DFT results

formula & symmetry & system & method & remark & result & lab value \\
\hline
Cd2Hg2ZnTe5 & R3m & - & rev-vdW-DF2 & - & calculated gap between filled and empty levels 0.000 eV & - \\
Ga1 O3 Sc1 & R3c, #161 & (11$\bar{2}$0) facet, thickness t = 7.7 Å & DFT-LDA & doubtful: it includes the strain energy of another functional's geometry & surface energy 1.67 J/m² & - \\
B2 Fe1 Ni1 & Pmn2$_1$, #31 & (010) facet, thickness t = 10.1 Å & DFT-LDA & doubtful & surface energy 3.01 J/m² & - \\
B4 Be5 Mg1 O12 & P2/m, #10 & - & DFT (PBEsol) & doubtful & mean electron effective mass 1.52 electron masses & - \\
Al1 N3 Sc1 Y1 & P3m1, #156 & - & HSE06 hybrid DFT & - & calculated widest gap near the Fermi level 1.274 eV; calculated gap between filled and empty levels 1.274 eV & - \\
O8 Ti3 Zr1 & Cmmm, #65 & (100) facet, thickness t = 9.9 Å & DFT (PBE) & - & calculated band gap 1.56 eV & - \\
CuAu-ordered InAlAs2 & P-4m2 & - & PBE+D3 & - & calculated widest gap near the Fermi level 0.730 eV; calculated gap between filled and empty levels 0.730 eV & - \\
TiNbC2 & R-3m & B substituting for C, 1 in 14 & r2SCAN+rVV10 & doubtful: it includes the strain energy of another functional's geometry & substitution energy 0.58 eV & - \\
Ti2N2O & Cc & - & MACE-MPA-0 (machine-learned potential) & without LO-TO splitting & highest zone-center phonon frequency 743 cm⁻¹ & - \\
Ag1 Al1 Cu1 & Imm2, #44 & (010) facet, thickness t = 6.3 Å & r2SCAN meta-GGA & doubtful: it includes the strain energy of another functional's geometry & surface energy 1.42 J/m² & - \\
SiC & P3m1 & P substituting for C (site 2 of 5), 1 in 20 & GFN1-xTB (tight binding) & - & calculated widest gap near the Fermi level 1.162 eV; calculated gap between filled and empty levels 0.000 eV & undoped SiC (6H, P63mc): band gap 3.02 eV \\
Al3 As4 In1 & I4/mmm, #139 & (100) facet, thickness t = 10.7 Å & DFT-LDA & - & density of states within about 0.2 eV of the Fermi level 0.492 states/eV per atom & - \\
In4AlSb5 & Cm & - & DFT (PBEsol) & - & formation energy -0.08 eV per atom & - \\
Cd1 H2 Sn1 Sr1 & P3m1, #156 & (11$\bar{2}$0) facet, thickness t = 14.2 Å & r2SCAN meta-GGA & - & ionization potential 4.15 eV & - \\
theta-Al2Cu & I4/mcm & - & DFT (PBE) & - & density of states within about 0.2 eV of the Fermi level 0.338 states/eV per atom & - \\
B3 N2 P1 & Imm2, #44 & (100) facet, thickness t = 5.5 Å & HSE06@PBE & - & electron affinity 3.77 eV & - \\